Computed values

HfN on InGaAs2(001); r²SCAN with HSE06 band edges (remark: this method failed a lab check: a barrier's change between two contacts on one III–V crystal; this method failed a lab check: a barrier's change between two nitrides or other such compounds on Si or Ge); n-type barrier height: -0.05 eV; p-type barrier height: 0.57 eV
Sn/Cd₂SeTe(110) stack; r²SCAN with HSE06 band edges (remark: this method failed a lab check: a barrier's change between two contacts on one III–V crystal; this method failed a lab check: a barrier's change between two nitrides or other such compounds on Si or Ge); n-type barrier height: 0.10 eV; p-type barrier height: 1.00 eV
Nb₆C₅/Ga₂AsSb(110) stack; r²SCAN with HSE06 band edges (remark: this method failed its lab check); n-type barrier height: 0.01 eV; p-type barrier height: 0.40 eV
HfRu/Si(110) stack; r²SCAN with HSE06 band edges (remark: this method failed its lab check); n-type barrier height: 0.65 eV; p-type barrier height: 0.47 eV
HfZn₂/c-BN(110) stack; r²SCAN with HSE06 band edges (remark: this method failed its lab check); n-type barrier height: 2.81 eV; p-type barrier height: 2.97 eV
cubic Pd₃Sn(110) contact on cubic CrN(100); r²SCAN+rVV10 with HSE06 band edges (remark: this method failed a lab check: a barrier's change between two metals on one substrate); n-type barrier height: 0.45 eV; p-type barrier height: 1.17 eV
amorphous Sc₀.₈B₀.₂O₁.₅ deposited on 4H-SiC; r²SCAN with hybrid band edges (remark: a learned potential made the glass; this method failed a lab check: barrier for electrons); conduction-edge offset (barrier for electrons): 1.08 eV
W/H-terminated diamond(111) stack; r²SCAN with HSE06 band edges (remark: this method failed its lab check); n-type barrier height: 4.78 eV; p-type barrier height: 0.52 eV
Ta₂C/SiGe(001) stack; r²SCAN with HSE06 band edges (remark: this method failed its lab check); n-type barrier height: 0.48 eV; p-type barrier height: 0.55 eV
Ti(112̄0)/monolayer MoSSe (S side down); r²SCAN+rVV10 with HSE06 band edges (remark: the sheet didn't stay whole; this method failed a lab check: a barrier's change between two contacts, against spectra); n-type barrier height: 1.154 eV; p-type barrier height: 0.793 eV
film of Zn(0001) on C(110) (diamond structure); r²SCAN+rVV10 with HSE06 band edges; n-type barrier height: 4.09 eV
Pd(100)/monolayer MoSi₂N₄; r²SCAN+rVV10 with HSE06 band edges (remark: this method failed a lab check: a barrier's change between two contacts, against spectra); n-type barrier height: 0.504 eV; p-type barrier height: 1.873 eV